Simulation summary

Calculations on a dilute Pd solute in MgNi2Sn (Fm-3m) with r²SCAN (remark: it replaces Ni) yield a ΔH_sol at saturation of 0.27 eV and a ΔV on adding the solute of 5.5 Å³ per solute atom. With r²SCAN, we obtain for a dilute As impurity in Co3NiSi8 (Pm-3m) (remark: it replaces Si) a ΔH_sol at saturation of 0.73 eV, a ΔV on adding the solute of 3.1 Å³ per solute atom and a strongest solute–vacancy binding energy among neighboring sites of 0.36 eV. With r²SCAN, we obtain for a dilute Sn solute in Ni2GeSi (P21/m) (remark: it replaces Ge) a ΔH_sol at saturation of 0.60 eV and a ΔV on adding the solute of 6.6 Å³ per solute atom. Calculations on a dilute Al impurity in Heusler Co2MnGa (Fm-3m) with r²SCAN (remark: it replaces Ga) yield a ΔH_sol at saturation of 0.09 eV and a ΔV on adding the solute of -0.4 Å³ per solute atom. With r²SCAN, we obtain for a dilute Sb impurity in nickel digermanide (Cmce) (remark: it replaces Ge) a ΔH_sol at saturation of 0.54 eV and a ΔV on adding the solute of 9.5 Å³ per solute atom. Calculations on a dilute Pd impurity in Nb4CuSi (P4/mcc) with r²SCAN (remark: it replaces Cu) yield a ΔH_sol at saturation of 0.71 eV and a ΔV on adding the solute of 3.9 Å³ per solute atom. With r²SCAN, we obtain for a dilute P impurity in tungsten digermanide (I4/mmm) (remark: it replaces Ge) a ΔH_sol at saturation of 0.67 eV and a ΔV on adding the solute of -2.1 Å³ per solute atom. With r²SCAN, we obtain for a dilute Sr impurity in TiCoAs (Pnma) (remark: it replaces Ti) a ΔH_sol at saturation of 3.58 eV and a ΔV on adding the solute of 16.2 Å³ per solute atom. Calculations on a dilute Fe impurity in marcasite-type cobalt diselenide with r²SCAN (remark: it replaces Co) yield a ΔH_sol at saturation of 0.19 eV, a ΔV on adding the solute of -2.7 Å³ per solute atom and an impurity magnetic moment of 0.1 Bohr magnetons. Calculations on a dilute La impurity in Ti6Ni16Si7 G-phase with r²SCAN (remark: it replaces Ti) yield a ΔH_sol at saturation of 1.69 eV and a ΔV on adding the solute of 13.9 Å³ per solute atom. Calculations on a dilute Al impurity in Pt5InP (P4/mmm) with r²SCAN (remark: it replaces In) yield a ΔH_sol at saturation of 0.10 eV and a ΔV on adding the solute of -5.4 Å³ per solute atom. With r2SCAN+rVV10, we obtain for a dilute Ca solute in Bi8Se9 (R-3m) (remark: it replaces Bi) a ΔH_sol at saturation of 0.15 eV and a ΔV on adding the solute of -7.2 Å³ per solute atom.